formula; symmetry; case; theory; remark; result
magnesium iridium oxide (MgIr2O4); #227; +3% biaxial strain in the (001) plane, other dimensions held; PBEsol; -; "E(ε) − E(0) 22.56 meV/atom; mean in-plane stress (negative in compression) 10.14 GPa"
calcium hafnium palladium phosphide (CaHfPd4P4); #12; +1% uniaxial strain along [010]; MACE-MPA-0 (machine-learned potential); -; "E(ε) − E(0) 0.501 meV/atom; σ_uniaxial (tensile > 0) 1.013 GPa"
K2AuAs; Cmcm; -2% biaxial strain in the (001) plane; PBE; -; "E(ε) − E(0) 3.636 meV/atom; mean in-plane stress (negative in compression) -1.002 GPa"
W7Mo intermetallic; #12; -2.4% biaxial strain in the (001) plane; PET-OMAD-S (machine-learned potential); -; "E(ε) − E(0) 27.07 meV/atom; mean in-plane stress (negative in compression) -11.80 GPa"
GeSi2N4; Pm; +3% uniaxial strain along [100]; SevenNet-0+D3(BJ) (machine-learned potential); -; "E(ε) − E(0) 7.593 meV/atom; σ_uniaxial (tensile > 0) 7.483 GPa"
Sr2NCl; R-3m; -4.5% biaxial strain in the (0001) plane, other dimensions held; PBE; -; "E(ε) − E(0) 41.18 meV/atom; mean in-plane stress (negative in compression) -6.632 GPa"
ZrWS2; Pmm2; -3% uniaxial strain along [010], other dimensions held; PBE; doubtful; E(ε) − E(0) 16.12 meV/atom
Cd2ZnS2Se; I-4m2; +1% biaxial strain in the (001) plane; PBEsol; -; "E(ε) − E(0) 0.678 meV/atom; mean in-plane stress (negative in compression) 0.543 GPa"
Co5Cu3 intermetallic; #187; +2.4% biaxial strain in the (0001) plane; EAM (force field); -; "E(ε) − E(0) 11.58 meV/atom; mean in-plane stress (negative in compression) 6.250 GPa"
Ge7Si6Sn; #146; +1.6% biaxial strain in the (0001) plane, other dimensions held; PBEsol; doubtful; E(ε) − E(0) 6.541 meV/atom
magnesium zinc oxide (Mg4Zn3O7); #166; +3% uniaxial strain along [1-100], other dimensions held; SevenNet-0 (machine-learned potential); -; "E(ε) − E(0) 7.023 meV/atom; σ_uniaxial (tensile > 0) 7.525 GPa"
InGaAlN3; P3m1; -1.5% biaxial strain in the (0001) plane; PET-MAD-S 1.6+D3(BJ) (machine-learned potential); -; "E(ε) − E(0) 6.560 meV/atom; mean in-plane stress (negative in compression) -5.880 GPa"
In; #220; -3% biaxial strain in the (001) plane; r2SCAN; doubtful; E(ε) − E(0) 6.662 meV/atom
magnesium cobalt phosphide (Mg5Co9P7); #174; -2% uniaxial strain along [0001]; PET-OMat-S (machine-learned potential); -; "E(ε) − E(0) 2.128 meV/atom; σ_uniaxial (tensile > 0) -2.600 GPa"
chromium iron oxide (CrFe3O6); #146; -2% biaxial strain in the (0001) plane; rigid-ion Morse (force field); -; "E(ε) − E(0) 9.990 meV/atom; mean in-plane stress (negative in compression) -8.511 GPa"
rubidium cesium scandium fluoride (Rb2CsScF6); #87; -2.4% biaxial strain in the (110) plane; LDA; -; "E(ε) − E(0) 5.966 meV/atom; mean in-plane stress (negative in compression) -2.201 GPa"